With DFT-r2SCAN, we obtain for CrMn2SSe3 [Cm] (300 K) a third-order anharmonic force in classically sampled thermal configurations as a percent of the harmonic force of 21, a percent 4-phonon contribution to τ⁻¹ of heat-carrying phonons of 6 and a percent of lattice heat conduction due to interband phonon tunneling of 9.

Calculations on InMn2O6Ta [R3] (300 K) with r²SCAN+U yield a third-order anharmonic force in classically sampled thermal configurations as a percent of the harmonic force of 16, a percent 4-phonon contribution to τ⁻¹ of heat-carrying phonons of 8 and a percent of lattice heat conduction due to interband phonon tunneling of 8.

With DFT-r2SCAN, we obtain for AlLaO6Te [P-31c] (600 K) a third-order anharmonic force in classically sampled thermal configurations as a percent of the harmonic force of 17, a percent 4-phonon contribution to τ⁻¹ of heat-carrying phonons of 7 and a percent of lattice heat conduction due to interband phonon tunneling of 13.

With DFT-r2SCAN, we obtain for double perovskite O6RuSr2Tb (600 K) a third-order anharmonic force in classically sampled thermal configurations as a percent of the harmonic force of 21, a percent 4-phonon contribution to τ⁻¹ of heat-carrying phonons of 17 and a percent of lattice heat conduction due to interband phonon tunneling of 31.

Calculations on arsenopyrite-type RhP2 [P21/c] (at 300 K) with DFT-r2SCAN yield a third-order anharmonic force in classically sampled thermal configurations as a percent of the harmonic force of 12, a percent 4-phonon contribution to τ⁻¹ of heat-carrying phonons of 2 and a percent of lattice heat conduction due to interband phonon tunneling of 0.00.

With DFT-r2SCAN, we obtain for LaAgO3 [Pbcm] (at 600 K) a third-order anharmonic force in classically sampled thermal configurations as a percent of the harmonic force of 22, a percent 4-phonon contribution to τ⁻¹ of heat-carrying phonons of 7 and a percent of lattice heat conduction due to interband phonon tunneling of 10.

With r²SCAN+rVV10, we obtain for AsGaInP [R3m] (600 K) a third-order anharmonic force in classically sampled thermal configurations as a percent of the harmonic force of 23, a percent 4-phonon contribution to τ⁻¹ of heat-carrying phonons of 24 and a percent of lattice heat conduction due to interband phonon tunneling of 1.

With DFT-r2SCAN, we obtain for Cs2F6NaTl [Fm-3m] (300 K) a third-order anharmonic force in classically sampled thermal configurations as a percent of the harmonic force of 29, a percent 4-phonon contribution to τ⁻¹ of heat-carrying phonons of 13 and a percent of lattice heat conduction due to interband phonon tunneling of 21.

With r²SCAN+rVV10, we obtain for O5Te2Ti2Y2 [I4/mmm] (600 K) a third-order anharmonic force in classically sampled thermal configurations as a percent of the harmonic force of 25, a percent 4-phonon contribution to τ⁻¹ of heat-carrying phonons of 10 and a percent of lattice heat conduction due to interband phonon tunneling of 12.

Calculations on ScP2S6 [R3] (at 300 K) with r²SCAN+rVV10 yield a third-order anharmonic force in classically sampled thermal configurations as a percent of the harmonic force of 20, a percent 4-phonon contribution to τ⁻¹ of heat-carrying phonons of 6 and a percent of lattice heat conduction due to interband phonon tunneling of 3.

Calculations on Ga2MnO4 [I-4] (600 K) with r²SCAN+U yield a third-order anharmonic force in classically sampled thermal configurations as a percent of the harmonic force of 25, a percent 4-phonon contribution to τ⁻¹ of heat-carrying phonons of 16 and a percent of lattice heat conduction due to interband phonon tunneling of 3.

Calculations on MnPS3 [R-3] (300 K) with r²SCAN+rVV10 yield a third-order anharmonic force in classically sampled thermal configurations as a percent of the harmonic force of 16, a percent 4-phonon contribution to τ⁻¹ of heat-carrying phonons of 8 and a percent of lattice heat conduction due to interband phonon tunneling of 3.